Calculated properties

With LDA, we obtain for intermetallic SrYPd2 [P4/mmm, No. 123] a crystal density of 7.40 g/cc and a DOS at E_F of 0.52 per eV per atom.